Calculated properties

RPBE predicts that Be [P63/mmc] has a density of states N(E) averaged over approximately EF ± 0.2 eV of 0.059 states/eV per atom.